{"formula": "Ag2Co5Ni", "sg": "#8", "case": "point defect In(Ag) (next to 2 Ag and 11 Co), 1 in 6", "xc": "HSE06 hybrid DFT", "remark": "doubtful: the cells may be in different spin or electronic states, so their differences needn't come from the stated change", "DOS within ~0.4 eV of E_F [states/eV per atom]": 0.251, "near-E_F spin polarization [%]": -16.50, "net magnetic moment of the simulation cell (spin only) [Bohr magnetons]": 31.3, "maximum local spin moment [Bohr magnetons]": 2.154}
{"formula": "Mo2N4NbTi", "sg": "#187", "xc": "HISS", "computed energy band gap [eV]": 0.00}